ordered CdSnS1.5Se0.5 [R-3m], lattice fixed to that of Pb2Sn2S3Se; DFT (PBEsol) (remark: doubtful: the gap is so narrow that the bands may be inverted); hole conductivity effective mass (directional harmonic mean): 0.388 m_0
alpha-O; r2SCAN+D3(BJ) (remark: doubtful); hole conductivity effective mass (directional harmonic mean): 5.394 m_0